Computed values

slab model of the monoclinic HfO2 (001) surface (P21/c, free-standing, 6 cation layers), after replacement of 1 O with 1 NH per 26 Å² on each of the two surfaces by LDA on r²SCAN+rVV10 geometries (remark: not checked against measurements; sensitive to the arrangement of H) => unsigned vacuum potential jump ΔV_vac between opposite faces 0.00 eV
slab model of the monoclinic Hf0.5Zr0.5O2 (-111) surface (P21/c, free-standing, 5 cation layers), Hf/Zr in alternate layers, double-sided adsorption, 3 HCl per side, cell area 44 Å² by LDA on r²SCAN+rVV10 geometries (remark: not checked against measurements; sensitive to the arrangement of H) => unsigned vacuum potential jump ΔV_vac between opposite faces 0.01 eV
slab model of the monoclinic ZrO2 (110) surface (P21/c, free-standing, 8 cation layers), each surface carrying 4 added H2O per 39 Å² by PBEsol on r²SCAN+rVV10 geometries (remark: not checked against measurements; some molecules are loosely bound and turn easily; sensitive to the arrangement of H) => unsigned vacuum potential jump ΔV_vac between opposite faces 0.00 eV